DFT results

* BiGa₂P (I4̄2d), (211) surface: r2SCAN+rVV10 E_surf 0.75 J/m²
* Ba₄CaCu₂O₉C (Cmm2): r2SCAN+U+rVV10 magnetic moment per atom 0.00 Bohr magnetons per atom
* Ni₂NaO₃ (P3̄m1): r²SCAN mass per unit volume 5.48 g/cm3, energy above the lowest-energy combination of other phases 31 meV/atom, cohesive energy 4.44 eV per atom, N(EF) 0.42 per eV per atom
* Fe₄Zr₄Si₇ (I4/mmm): r²SCAN mass per unit volume 6.06 g/cm3, energy above the lowest-energy combination of other phases -15 meV/atom, N(EF) 0.38 per eV per atom